Computed values

Calculations on Hg2 Mg2 S1 Se3 [P3m1] (-3% biaxial strain in the (10-10) plane) with HSE06 yield a lattice constant c of 13.36 Å, a density of 5.688 g/cm³, a mean distance to the nearest neighbour of 2.541 Å, a shortest distance from S to its first shell of neighbours of 2.432 Å, a longest distance from S to its first shell of neighbours of 2.574 Å and a strain normal to the (10-10) plane of 3.192 %. Calculations on Hg1 Li2 Se2 Si1 Te2 [Fmm2] with PET-MAD-S 1.6 (machine-learned potential) yield a volume of 27 Å³ per atom. Calculations on Ba4 O3 [P-43m] with HSE06 (remark: without LO-TO splitting) yield a highest zone-center phonon of 325 cm⁻¹. Calculations on beta-TeO3 (+3% uniaxial strain along [0001]) with RS-DDH yield a calculated smallest direct gap of 2.964 eV. Calculations on Ba2 Ca7 Sr1 Zn2 [I4mm] with PBEsol (remark: without LO-TO splitting) yield a highest zone-center phonon of 177 cm⁻¹. Calculations on Ca1 Ir1 La2 [R3m] (at 2 GPa) with r2SCAN+SOC yield a density of states within about 0.2 eV of the Fermi level of 1.034 states/eV per atom and a mean Fermi velocity of 3.033 10⁵ m/s. Calculations on Hg1 Sn1 Yb1 [P63mc] (-2% biaxial strain in the (0001) plane) with r2SCAN yield a volume of 25 Å³ per atom. With PBEsol, we obtain for Br4 Cl2 In1 Li2 Rb1 [P-1] a formation energy of -1.5 eV per atom.